First-principles data

## Gd<sub>2</sub>GePo (R-3m, #166)
r2SCAN+rVV10 results
energy of formation: -1.21 eV/atom

## Rb<sub>4</sub>LiZn<sub>3</sub>F<sub>12</sub> (Im-3m, #229)
r2SCAN meta-GGA results
magnetisation: 0.042 T
spin polarisation at Fermi level: -99 %

## Sr2MgSn8 (P4/mmm)
r2SCAN meta-GGA results
volume: 28.3 Å³/atom

## CsPaS<sub>3</sub> (Pm-3m, #221)
r2SCAN+rVV10 shifted to the HSE06 gap results
direct absorption at 589 nm: 2.4 per μm
efficiency of an ideal solar cell 0.5 μm thick by direct absorption: 20.8 %